| Compound | Case | Theory | Remark | Energy relative to AbC AbC stacking [meV per unit cell] |
|---|---|---|---|---|
| PtSSe (S-Pt-Se from the top) on PtSe2 halfway between AbC AbC and AbC BcA stacking | stacking order: bottom → top, anions: uppercase, in-plane lattices: strained to match | HSE06-D3(BJ) on r²SCAN+rVV10 geometries | not checked against measurements; sensitive to the layer spacing, which this method didn't relax | 62.56 |